DFT results

crystal & space group & functional & remark & energy of mixing from TiMo3Fe8 and TiW3Fe8 in the P3m1 structure [meV/atom] \\
\hline
TiMoW2Fe8 & P3m1, No. 156 & GGA-PBE & doubtful: it includes the strain energy of another functional's geometry & -0.751 \\